{"compound": "interstitial F at the Σ5 (310)[001] symmetric tilt grain boundary in rock-salt TiN", "system": "one segregated atom for every 0.57 nm² of boundary", "method": "RPBE", "remark": "not checked against measurements", "segregation energy from an interstitial site in bulk TiN (negative if bound) (most stable site) [eV]": -5.04}